Computed values

compound; symmetry; method; formation energy [eV per atom]
Co2 O4 Sr1; #59; HSE06; -1.83
Cs2 Mg1 Te2; #115; r2SCAN+rVV10; -1.15